First-principles data

At the r²SCAN level, Mg2Ge3O8 [P6_3mc, hexagonal] (temperature: 300) shows a lattice thermal conductivity κ_L in the c direction at 300 K from the phonon BTE with the r2SCAN functional of 9.31 W/m-K.